| Compound | Symmetry | System | Theory | Remark | Result |
|---|---|---|---|---|---|
| W on Ga's site with added H near the interface of amorphous Al2O3 on β-Ga2O3(-201) | - | 0.3 Å from interface 1 on the β-Ga2O3 side | HSE06 | one site in one model; not checked against measurements | transition level above valence band of β-Ga2O3 (+1/0) 3.84 eV |
| substitutional N on an O site near the amorphous SiO2/amorphous InGaZnO4 interface | - | site with 1 In, 1 Si and 1 Zn neighbors in amorphous SiO2, 0.3 Å away from interface 1 | HISS | one site in one model; includes a wider rearrangement of the stack; not converged with the cell's size; the same calculation in HSE06 missed its lab check | transition level above valence band of amorphous InGaZnO4 (+1/-1) 2.59 eV |
| free-standing (110) film of 10 cation layers cut from zinc blende (F-43m) GaN | - | indexing cell 4.5 × 4.5 × 4.5 Å, surface cell 2×2, H2O coverage per face: 3 per 57 Å² | r²SCAN+rVV10 | not checked against measurements | mean bond length of O bound to 3 cations (at the surface) 1.90 Å; mean Bader charge of O bound to 3 cations (at the surface) -1.31 e; mean bond length of OH bound to 1 cation (at the surface) 1.81 Å; mean Bader charge of OH bound to 1 cation (at the surface) -0.67 e |
| OH-terminated amorphous SiO2 (4.1 OH nm⁻²) | - | C atom (in a molecule with no bond to the surface; bonded to N and 3 C) of intact adsorbed tBuNH2, surface coverage 0.69 nm⁻² | PBEsol ΔSCF on r²SCAN+rVV10 geometries | its lab check passed, but had no case like this; one small patch, and a learned potential made the glass; the surface is metastable, as it has a lower form; at best metastable, as a reacted form is lower | core-level C 1s binding energy (from the vacuum level of the adsorbate-free surface, calibrated to one measured line) 291.52 eV |
| a-InGaZnO (In:Ga:Zn = 1:3:2) | - | Ga atom (bonded to 4 O; 3.49 Å from the defect) at an O vacancy (charge 0; the missing O was bonded to 2 Ga and 2 Zn; nearest metals Zn at 1.5 Å, Ga at 1.5 Å, Zn at 2.3 Å, Ga at 2.3 Å and Ga at 3.5 Å) | r²SCAN | not checked against measurements; a learned potential made the glass; with the core hole its sign may differ | initial-state Ga 1s binding-energy shift (relative to its element's mean in the defect-free film) 0.28 eV; initial-state Ga 1s binding-energy shift (relative to the same atom without the defect) 0.06 eV |
| amorphous Ga-Zn mixed oxide with a molar Ga-to-Zn ratio of 1:5 | - | O atom (neighbours Zn at 1.90 Å (which has 3 O), Zn at 1.93 Å (3 O), Zn at 1.95 Å (5 O), Zn at 2.04 Å (5 O)), melt-quench model no. 2, without defects, 1 eV smearing, energy calibration from the experimental ZnO peak position | r²SCAN with a full core hole | not checked against measurements; a learned potential made the glass | peak cross-section of the O K-edge absorption (1st of 4 peaks) 0.84 Mb; peak cross-section of the O K-edge absorption (2nd of 4 peaks) 0.98 Mb; peak cross-section of the O K-edge absorption (3rd of 4 peaks) 0.55 Mb; peak cross-section of the O K-edge absorption (4th of 4 peaks) 0.40 Mb |
| cubic Y2O3 | - | nearest-neighbor Zr_Y–Al_Y pair, charge +1, on the Y site with 6 O at 2.28 Å and the Y site with 6 O at 2.25 to 2.33 Å, atom: O with 1 Zr at 2.05 Å and 2 Y at 2.22 to 2.26 Å, 2.1 Å from the defect | r²SCAN | - | Bader charge of O (ground state) -1.40 e; change in the Bader charge of O (from the perfect crystal) 0.07 e |
| HfSiO4/Si(001) interface | - | Hf atom (bonded to 4 O at 1.92 to 2.27 Å and 1 Si at 2.81 Å; 2.0 Å from the defect's centre; 1.6 Å into the amorphous HfSiO4 from the interface) at an O vacancy (charge 0; 2.8 Å into the amorphous HfSiO4 from the interface) in a stack | PBEsol ΔSCF on HSE06 geometries | atoms' shifts narrowly missed their lab check; one small model of the interface; includes a wider rearrangement of the stack; atoms move off their sites; a final state kept from drawing electrons into an empty level; the frozen core made Hf's shifts 21% too large in test molecules | core-level Hf 4f binding-energy shift (relative to the mean line inside the amorphous HfSiO4 without the defect) -0.90 eV; initial-state part of the Hf 4f shift (relative to the mean line inside the amorphous HfSiO4 without the defect) -0.42 eV; final-state (screening) part of the Hf 4f shift (relative to the mean line inside the amorphous HfSiO4 without the defect) -0.48 eV |
| copper diffusion in bulk face-centered cubic rhodium | - | - | RPBE | the same calculation in r2SCAN missed its lab check | migration barrier of the pair of substitutional Cu and a vacancy on Rh sites 1.54 eV |
| hexagonal GaN (P63mc) with Sb substituting for 6.25% of the N atoms (2.7×10²¹ cm⁻³) | - | neutral dopants in a periodic supercell, undoped r2SCAN lattice parameters, without SOC | HSE06 on r²SCAN geometries | not checked against measurements | shift of the conduction band edge on doping (aligned at the host's cores) -0.111 eV; spectral weight kept by the conduction band edge 77 %; share of the conduction band edge on Sb 0.8 % |
| uncovered (0001) face of ruthenium | - | band of the skeletal bend at CH bonded to two C and Ru (mixed with the bend of CH bonded to two C and Ru; skeletal bend at Ru bonded to two C and 9 Ru; the higher in wavenumber of 2 such; one mode per cell) at the reacting site before the step C5H5* + H* → CpH (earlier: CpH dissociates at a bond to H), computational cell 1.0 nm² in area | r²SCAN+rVV10 | not checked against measurements | infrared intensity (per cell, field normal to the surface) 0.1 km/mol |
| hexagonal GeO2 | - | Y_Ge, charge 0, spin 1/2, about C1 symmetry, nucleus: Ge with 4 O at 1.73 to 1.81 Å, 1.81 Å from the atom with the most spin | HSE06 | a lower, rearranged state exists; the isotropic part lacks core polarization | isotropic ⁷³Ge hyperfine coupling a 20.2 MHz; axial ⁷³Ge hyperfine coupling b (A∥ = a + 2b) 0.44 MHz |
| 2H-WSe2 (P63/mmc) substitutionally doped with oxygen to 3.2×10²⁰ cm⁻³ (1% of the selenium sites) | - | bulk layered structure, periodically repeated neutral impurities, r2SCAN+rVV10 lattice of the pure host, spin-orbit coupling not included | TASK on r²SCAN+rVV10 geometries | not checked against measurements | energy of the conduction valley at 0.25 of the way from K to H relative to the band edge (undoped host) 0.186 eV; change on doping in the energy of the conduction valley at 0.25 of the way from K to H relative to the band edge -0.023 eV; depth of the valence valley at K below the valence band edge (undoped host) 0.222 eV; change on doping in the depth of the valence valley at K below the valence band edge 0.034 eV |
| the reaction (CH3)2NNH2* → N(CH3)2* + NH2* on Mo(110) precovered with 2.3 acac per nm² | - | 1.75 nm² cell, acac: acetylacetonate | harmonic transition-state theory on r²SCAN+rVV10//rev-vdW-DF2 | the same calculation in rev-vdW-DF2 missed its lab check on clean surfaces' barriers; the layer has a lower arrangement that the search missed; may be too fast, as any rise to the separated fragments isn't counted | log10 of the forward rate constant in s⁻¹ (200 °C) 8.7; log10 of the forward rate constant in s⁻¹ (300 °C) 9.5; log10 of the forward rate constant in s⁻¹ (400 °C) 10.1 |
| the reactant complex of the gas-phase protolysis Ta(CH3O)3Cl2 + CH3OH → Ta(CH3O)4Cl + HCl | - | singlet | PW6B95-D3(BJ)//ωB97X-D3(BJ) | not checked against measurements | enthalpy at 298 K relative to the separated reactants -72.0 kJ/mol |
| (10-10) surface of LaCl3 | - | reaction La(PF3)* + 3 Cl* → La vacancy + LaCl3(PF3)(g) at a top La atom (originally bonded to 8 Cl), periodic surface cell, 1.96 nm² in area | HSE06-D3(BJ)//r²SCAN+rVV10 | not checked against measurements | desorption energy of the etch product 5.19 eV |
| H-Ge(111) surface with each top Ge atom singly terminated | - | etch step (*Ge)SiH3 + HF(g) → *GeH + SiH3F(g) (HF breaking the last Si-Ge back bond), simulation box with 1.25 nm² in-plane area | rev-vdW-DF2//r²SCAN+rVV10 | not checked against measurements | adsorption energy before reaction (negative if bound) -0.17 eV; reaction energy (from the separated reactants to the separated products) -0.73 eV; reaction energy (from the separated reactants to the adsorbed products, before desorption) -0.84 eV; desorption energy of the gaseous product 0.11 eV |
| GaAlAs2:Be (P-4m2, 12.5% of Ga sites, [Be] = 1.4×10²¹ cm⁻³) | - | neutral dopants arranged periodically in an ordered alloy, fixed undoped r2SCAN cell, without spin-orbit interaction | TASK on r²SCAN geometries | the same calculation in HSE06 missed its lab check | calculated change in the band gap on doping (between the host-like band edges) 0.073 eV |
| amorphous In-Ga mixed oxide with a molar In-to-Ga ratio of 2:1 | - | In atom (bonded to 5 O; 3.84 Å from the defect) at an O vacancy holding one H (charge -1; as H on metal; the missing O was bonded to 2 In and 1 Ga; nearest metals In at 1.6 Å, Ga at 1.8 Å, In at 2.2 Å, In at 3.5 Å and In at 3.5 Å) | HSE06 on r²SCAN geometries | such values missed their lab check, which had only other elements; a learned potential made the glass; it may ionize in a larger cell; metals trap two of the electrons, and in HSE06 such forms are almost never as stable as charge +1 | quadrupole coupling C_Q of ¹¹⁵In 191 MHz |
| amorphous In-Zn mixed oxide with a molar In-to-Zn ratio of 1:3 | - | Zn atom (neighbours O at 1.86, 1.94, 1.97 and 2.06 Å; nearest metal In at 2.96 Å; 2.44 Å from the defect) at interstitial H (charge +1; as a hydroxyl; nearest metals Zn at 2.4 Å, Zn at 2.4 Å, Zn at 2.6 Å, Zn at 2.6 Å and In at 2.6 Å) | HSE06 ΔSCF on r²SCAN geometries | not checked against measurements; a learned potential made the glass; without the cell's charged background, about 0.2 eV higher per unit of positive charge | core-level Zn 2p binding-energy shift (relative to its element's mean in the defect-free film) 0.15 eV |
| 4H-SiC (P63mc) with S on 6.25% of the Si sites (3.0×10²¹ cm⁻³) | - | periodic array of neutral dopants, site beside 4 C (quasi-cubic), at the undoped r2SCAN lattice, site symmetry m, no spin-orbit coupling | LAK on r²SCAN geometries | not checked against measurements | calculated mean energy of the impurity band in the gap (above the valence band edge) 1.55 eV; calculated bottom of the impurity band in the gap (above the valence band edge) 0.58 eV; calculated top of the impurity band in the gap (above the valence band edge) 2.02 eV; filling of the impurity band in the gap 100 %; share on S of the impurity band in the gap 27 %; share on S's neighbors of the impurity band in the gap 44 % |
| the gas-phase ion-pair formation e⁻ + Co(CO)(NO)(PMe3) → Co(CO)(NO)⁻ + PMe3⁺ + e⁻ | - | - | PBE0-D3(BJ)//ωB97X-D3(BJ) | not checked against measurements | thermochemical threshold energy at 0 K 7.72 eV |
| Si-C cleavage by NH2O⁻(aq) in Si(OH)2F-CH2SiH3 (cluster model for SiC or SiCO) | - | explicit solvation by 3 further H2O, 1 mol dm⁻³ etchant, by an associative mechanism | PBE0-D3(BJ)/SMD//B3LYP-D4 | this method missed its lab check | Gibbs energy of the reactant complex relative to the separated reactants (25 °C) -38.0 kJ/mol; Gibbs energy of the first transition state relative to the separated reactants (Si-O forms and 2 H transfers, 25 °C) 29.5 kJ/mol; Gibbs energy of the first intermediate relative to the separated reactants (adduct, 25 °C) -4.7 kJ/mol; Gibbs energy of the second transition state relative to the separated reactants (Si-O forms, 25 °C) 62.7 kJ/mol; Gibbs energy of the second intermediate relative to the separated reactants (adduct, 25 °C) 52.1 kJ/mol; Gibbs energy of the third transition state relative to the separated reactants (Si-C breaks and H transfer, 25 °C) 107.7 kJ/mol |
| monoclinic ZrO2 | P21/c | Se_O, 3-fold Zr-coordinated O site, mean distance 2.09 Å, total magnetic moment 1 μB for q = +3 and 0 μB for q = +2 | HISS | it has rearranged away from the named sites; one charge is never the lowest (negative U); the host also self-traps holes; such values missed their lab check | emission width at 0 K (hole capture at charge +2) 0.50 eV |
| amorphous In-Ga mixed oxide with a molar In-to-Ga ratio of 1:2 | - | Ga atom (bonded to 5 O at 1.88 to 2.00 Å), pristine, quenched model 4 | HSE06 on r²SCAN geometries | such values missed their lab check; a learned potential made the glass; the sign means little, as η is near 1 | quadrupole coupling C_Q of ⁷¹Ga -11.0 MHz |
| reaction Co(CH2CHCH2)(CO)3(g) + Si2Cl6(g) + 2 H2(g) → CoSi2(s) + 3/2 C2H2(g) + 3 CO(g) + 6 HCl(g) | - | - | r²SCAN+rVV10//rev-vdW-DF2 | this method missed its lab check, putting depositions too far uphill | electronic reaction energy 9.44 eV; reaction free energy with each gas at 1 bar (200 °C) 4.47 eV; reaction free energy with each gas at 1 bar (300 °C) 3.54 eV; reaction free energy with each gas at 1 bar (400 °C) 2.62 eV |
| amorphous Al2O3 on amorphous InGaZnO4 | - | O atom (bonded to 1 H at 0.98 Å, 1 Ga at 1.92 Å and 2 In at 2.23 to 2.47 Å; bonded to the added H; 5.8 Å into the amorphous InGaZnO4 from the interface) at C on O's site with added H (charge +7; 4.6 Å into the amorphous InGaZnO4 from the interface) in a stack | PBEsol ΔSCF on HSE06 geometries | atoms' shifts narrowly missed their lab check; one small model of the interface; includes a wider rearrangement of the stack; an unsure alignment; atoms move off their sites | core-level O 1s binding-energy shift (relative to the same atom without the defect) 2.55 eV; initial-state part of the O 1s shift (relative to the same atom without the defect) 1.78 eV; final-state (screening) part of the O 1s shift (relative to the same atom without the defect) 0.77 eV |
| amorphous In-Ga-Zn oxide (In:Ga:Zn = 1:3:6) | - | Zn atom (bonded to 5 O; to 6 O without the defect; 3.46 Å from the defect) at an O vacancy with one H 2.4 Å away (charge -1; as H on metal; the missing O was bonded to 2 In, 1 Ga and 1 Zn; the metals nearest to the vacant site are In at 1.7 Å, Ga at 1.9 Å, Zn at 2.3 Å, In at 2.6 Å and Zn at 3.4 Å) | HSE06 on r²SCAN geometries | such values missed their lab check; a learned potential made the glass; it may ionize in a larger cell; metals trap two of the electrons, and in HSE06 such forms are almost never as stable as charge +1 | quadrupole coupling C_Q of ⁶⁷Zn -18.8 MHz |
| gas-phase reaction WOCl4(AsH3) → WOCl4 + AsH3 | - | - | ωB97M-V//PBE0-D3(BJ) | this method missed its lab check | Gibbs energy of reaction at 298 K and 1 bar -10 kJ/mol; Gibbs energy of reaction at 500 K and 1 bar -40 kJ/mol |
| amorphous GeSe | - | reaction Ge-Ge + HF → Ge-F + H-Ge of one molecule with one Ge-Ge bond, at one 2.5 Å bond picked as typical, with the attacked Ge bonded to 2 Se and 2 Ge, and the leaving Ge to 2 Se and 2 Ge at angles of 92°, 99° and 144° to the bond | rev-vdW-DF2 on r²SCAN+rVV10 geometries | the same calculation in r2SCAN+rVV10 missed its lab check on reaction energies; a learned potential made the glass | reaction energy (from the free gas and the empty glass, negative if favourable) 0.50 eV |
| amorphous In-Zn mixed oxide with a molar In-to-Zn ratio of 5:1 | - | In atom (neighbours O at 2.04, 2.11, 2.31 and 2.39 Å; H at 1.78 Å; nearest metal In at 3.23 Å; 1.78 Å from the defect) at an O vacancy holding one H (charge +1; as H on metal; the missing O was bonded to 3 In; nearest metals In at 2.1 Å, In at 2.3 Å, In at 2.4 Å, Zn at 3.1 Å and In at 3.8 Å) | HSE06 on r²SCAN geometries | such values missed their lab check, which had only other elements; a learned potential made the glass; the sign means little, as η is near 1 | quadrupole coupling C_Q of ¹¹⁵In 347 MHz; field-gradient asymmetry η 0.88 |
| amorphous In-Zn oxide (In:Zn = 2:1) | - | Zn atom (bonded to 3 O; 3.98 Å from the defect) at interstitial H (charge -1; as H on metal; nearest metals In at 1.7 Å, Zn at 1.8 Å, In at 2.1 Å, In at 3.3 Å and In at 3.4 Å) | r²SCAN | such values missed their lab check; a learned potential made the glass; usually not the lowest form at this charge | quadrupole coupling C_Q of ⁶⁷Zn 50.6 MHz; field-gradient asymmetry η 0.07 |